First-principles data

formula; symmetry; theory; result
Ce₂NbCo₂ intermetallic; Immm; revTPSS; ΔE_f 0.03 eV/atom
Sc2GeSb; Cmcm; r²SCAN; calculated band gap 0.00 eV
Tb₂O(SeO₃)₂; P4₂/ncm; r²SCAN; compression modulus 115 GPa
Cs₄ZnBeSn₂Te₈; Cc; r²SCAN+rVV10; κ_L along the highest-κ direction at 300 K (r2SCAN, BTE) 0.35 W/(m K)